According to r²SCAN+rVV10, amorphous La53Al31Ti16 oxide (remark: a learned potential made the glass) has a Cahill–Pohl κ_min at 300 K of 0.84 W m-1 K-1, a high-temperature limit of the Cahill-Pohl minimum thermal conductivity of 0.92 W m-1 K-1, a compressional wave velocity of 4.88 km s⁻¹ and a vT of 2.50 km s⁻¹.

At the r²SCAN+rVV10 level, amorphous (SiO₂)₀.₈₃₆(Al₂O₃)₀.₀₅₈(ZnO)₀.₁₀₆ (remark: a learned potential made the glass; the cells have voids) shows a Cahill–Pohl κ_min at 300 K of 1.0 W m-1 K-1, a high-temperature limit of the Cahill-Pohl minimum thermal conductivity of 1.1 W m-1 K-1, a compressional wave velocity of 5.48 km s⁻¹ and a vT of 3.30 km s⁻¹.

At the r²SCAN+rVV10 level, amorphous (In₂O₃)₀.₃₄₂(ZnO)₀.₂₉₅(SnO₂)₀.₂₄₂(HfO₂)₀.₁₂₁ (remark: a learned potential made the glass) shows a Cahill–Pohl κ_min at 300 K of 0.88 W m-1 K-1, a high-temperature limit of the Cahill-Pohl minimum thermal conductivity of 0.97 W m-1 K-1, a compressional wave velocity of 4.73 km s⁻¹ and a vT of 2.43 km s⁻¹.

At the r²SCAN+rVV10 level, amorphous Ge₂₅Te₇₅ (at.%) (remark: a learned potential made the glass; its conductivities tend to be high) shows a Cahill–Pohl κ_min at 300 K of 0.24 W m-1 K-1, a high-temperature limit of the Cahill-Pohl minimum thermal conductivity of 0.24 W m-1 K-1, a compressional wave velocity of 2.21 km s⁻¹ and a vT of 1.21 km s⁻¹.

At the r²SCAN+rVV10 level, amorphous (SnO₂)₀.₆₂₄(GeO₂)₀.₃₀₁(In₂O₃)₀.₀₇₅ (remark: a learned potential made the glass) shows a Cahill–Pohl κ_min at 300 K of 0.92 W m-1 K-1, a high-temperature limit of the Cahill-Pohl minimum thermal conductivity of 1.0 W m-1 K-1, a compressional wave velocity of 4.89 km s⁻¹ and a vT of 2.61 km s⁻¹.

According to r²SCAN+rVV10, amorphous Hf₀.₅₃Al₀.₃₄Sr₀.₁₃O₀.₇₄₆N₀.₆₃₆ (remark: a learned potential made the glass) has a Cahill–Pohl κ_min at 300 K of 0.94 W m-1 K-1, a high-temperature limit of the Cahill-Pohl minimum thermal conductivity of 1.0 W m-1 K-1, a compressional wave velocity of 5.12 km s⁻¹ and a vT of 2.74 km s⁻¹.

At the r²SCAN+rVV10 level, amorphous Ge29Sb20Te51 (remark: a learned potential made the glass; its conductivities tend to be high) shows a Cahill–Pohl κ_min at 300 K of 0.27 W m-1 K-1, a high-temperature limit of the Cahill-Pohl minimum thermal conductivity of 0.27 W m-1 K-1, a compressional wave velocity of 2.41 km s⁻¹ and a vT of 1.30 km s⁻¹.

According to r²SCAN+rVV10, amorphous Al₀.₇Si₀.₃O₀.₆₆N₀.₆₆ (remark: a learned potential made the glass) has a Cahill–Pohl κ_min at 300 K of 1.5 W m-1 K-1, a high-temperature limit of the Cahill-Pohl minimum thermal conductivity of 2.1 W m-1 K-1, a compressional wave velocity of 8.85 km s⁻¹ and a vT of 4.98 km s⁻¹.

At the r²SCAN+rVV10 level, amorphous (SiO₂)₀.₇₁₇(ZnO)₀.₁₉₆(Al₂O₃)₀.₀₈₇ (remark: a learned potential made the glass) shows a Cahill–Pohl κ_min at 300 K of 1.0 W m-1 K-1, a high-temperature limit of the Cahill-Pohl minimum thermal conductivity of 1.2 W m-1 K-1, a compressional wave velocity of 5.57 km s⁻¹ and a vT of 3.30 km s⁻¹.

According to r²SCAN+rVV10, amorphous (SnO₂)₀.₆₉₃(Ga₂O₃)₀.₁₆₃(In₂O₃)₀.₁₄₄ (remark: a learned potential made the glass) has a Cahill–Pohl κ_min at 300 K of 0.97 W m-1 K-1, a high-temperature limit of the Cahill-Pohl minimum thermal conductivity of 1.1 W m-1 K-1, a compressional wave velocity of 5.34 km s⁻¹ and a vT of 2.68 km s⁻¹.

According to r²SCAN+rVV10, amorphous Ge₃₁Si₂₂Te₃₀Se₁₇ (remark: a learned potential made the glass; its conductivities tend to be high) has a Cahill–Pohl κ_min at 300 K of 0.35 W m-1 K-1, a high-temperature limit of the Cahill-Pohl minimum thermal conductivity of 0.35 W m-1 K-1, a compressional wave velocity of 2.86 km s⁻¹ and a vT of 1.61 km s⁻¹.

At the r²SCAN+rVV10 level, amorphous Al₀.₆₃Si₀.₃₇O₁.₄₂₁N₀.₁₇₆ (remark: a learned potential made the glass) shows a Cahill–Pohl κ_min at 300 K of 1.4 W m-1 K-1, a high-temperature limit of the Cahill-Pohl minimum thermal conductivity of 1.8 W m-1 K-1, a compressional wave velocity of 7.61 km s⁻¹ and a vT of 4.27 km s⁻¹.